First-principles data

We ran PBE on P substituting for S (site 1 of 3) in W4Se5S3 in Cm (1 in 6) (remark: doubtful: it includes the strain energy of another functional's geometry) and found that its substitution energy E_sub is 1.6 eV.

When a Mn atom occupying a Ru lattice site (MnRu) in marcasite-type ruthenium diarsenide in Pnnm (site fraction 1/8) is calculated with PBE (remark: doubtful: it includes the strain energy of another functional's geometry), the substitution energy E_sub is 0.7 eV.